Calculated properties

[ωB97M-V//ωB97X-D3(BJ)] gas-phase dissociative ionization e⁻ + WO(OMe)2 → W(OMe)2⁺ + O + 2 e⁻ (remark: not checked against measurements): minimum energy thermochemically required for the reaction at 0 K = 13.98 eV
[ωB97X-D3(BJ)] gaseous OsCp2⁺, doublet, cation of: bis(cyclopentadienyl)osmium: shortest center-to-ligand Os-C distance = 2.181 Å, longest Os(center)–C(ligand) distance = 2.275 Å, Cp(centroid)–Os–Cp(centroid) angle = 180 °
[RPBE on rescaled rev-vdW-DF2 geometries] Ti in place of one Sc atom 0.2 Å below the Al/Sc-terminated Al3Sc(111) surface (remark: the same calculation in rev-vdW-DF2 missed its lab check on pure metals): substitution energy of Ti for Sc relative to bulk Ti and bulk Sc = 0.13 eV, solute segregation energy (zero at the corresponding site 4.9 Å deep, negative where this site is more stable) = -0.12 eV
[r2SCAN+rVV10] Ge-doped monoclinic Hf₀.₅Zr₀.₅O₂ (P21/c) with 6.25% of cation sites substituted, in-plane lattice fixed to the polar phase's (001) plane at -3% biaxial strain, most stable orientation of this phase, one Hf₁₅Zr₁₅Ge₂O₆₄ special quasirandom structure: effective coordination number around O = 3.2, mean bond length around O = 2.090 Å
[optB88-vdW//rev-vdW-DF2] Si₃H₈* + F* -> SiH₃SiH₂SiH₂* + HF* step on the Si-terminated Mo₃Si(110) slab (remark: the same calculation in rev-vdW-DF2 missed its lab check): transition-state energy relative to the separately adsorbed reactants = 1.65 eV
[RPBE//rev-vdW-DF2] dissociation of adsorbed OSiO into adsorbed SiO and O on Ir(211) (remark: not checked against measurements): ΔE of reaction with adsorbates at infinite separation = -0.26 eV
[r²SCAN] baddeleyite-type hafnia, N interstitial, total magnetic moment 1 μB for q = +2 and 0 μB for q = +1 (remark: other motions may carry the capture; from an extrapolated curve; such barriers missed their lab check, and real ones can be far lower): activation barrier for capture of an electron at charge +2, Marcus model = 0.33 eV
[PBEsol] Nb (niobium metal) (No. 229), step running along the [1-11] direction on the (110) facet, no reconstruction, monolayer-high, from the (6 5 -1) vicinal surface with 14.8 Å wide terraces (remark: such dipoles came out smaller than the few measured ones): step-edge dipole p_step per unit cell along the step (positive if the work function drops) = 0.279 D